DFT results

## GeIn₃SbS₇ [P3m1]
r2SCAN results
mean electron effective mass: 0.48 electron masses

## Na₃LiI₄ [P-43m]
PW91 results
mean electron effective mass: 0.36 electron masses

## GaSBr, freestanding sheet
PBEsol results
mean electron effective mass: 0.64 electron masses

## Ge₃SiO₈ [P2/m], under biaxial strain of -1% in the (100) plane
revTPSS results
mean electron effective mass: 0.27 electron masses

## Ge₂STe [Pm]
r2SCAN results
mean electron effective mass: 0.23 electron masses

## CdZnTe₂ [Cm], under biaxial strain of +3% in the (001) plane, other dimensions fixed
GLLB-SC results
mean electron effective mass: 0.08 electron masses

## galena (PbS) [Fm-3m], +1.6% uniaxial strain along [001]
r2SCAN results
mean electron effective mass: 0.17 electron masses
lab value: unstrained PbS (halite, Fm-3m): electron mass 0.16 m_e

## Ge₂SSe [Pmn2₁], under biaxial strain of -1% in the (010) plane
LDA results
mean electron effective mass: 0.28 electron masses

## In3AlP3As [P3m1], +1.5% uniaxial strain along [0001], other dimensions held
GLLB-SC results
mean electron effective mass: 0.09 electron masses

## ScGa₂AlO₆ [R3], under biaxial strain of -2.25% in the (0001) plane, other dimensions fixed
PBE results
mean electron effective mass: 0.41 electron masses

## LiBeAs [P4/nmm], ε_[100] = +2%, uniaxial
LDA results
mean electron effective mass: 0.32 electron masses

## Sn₂GeSi₃N₈ [Pm], uniaxial ε_[001] = -3.6%, ε⊥ = 0
PBE results
mean electron effective mass: 0.34 electron masses